Crystal  Symmetry  Theory  Calculated VBM–CBM gap [eV]
Rb2Ac2PaSe6  #12  HSE06  2.38
Ca3LaCr2Ti2O12  P1  HSE06  1.47
NaMoH2F8  #66  r2SCAN+U  1.79
Sr4Ti5Si4O22  C2/m  GW (G0W0@r2SCAN)  4.50
BaCrS2  #129  HSE06  1.15
RbTl2In3Br6  C2/m  HSE06  2.54
ZrNiAuIn  #216  HSE06  0.00
RaTi(PO4)2  #12  HSE06  4.44
C11H21NO7  #4  HSE06  5.42
PbTi4(PO4)6  #148  HSE06  4.55
Mn3Fe4V6O24  P-1  HSE06  2.29
Rb2PbNiBr6  Fm-3m  HSE06  2.68
Rb2As2P  #69  HSE06  1.03
Ca2CuAu3  #69  r²SCAN  0.00
MgHgSn2As4  I-4  r2SCAN+rVV10  0.17
C11H16Cu3N6OS3  #2  HSE06  2.21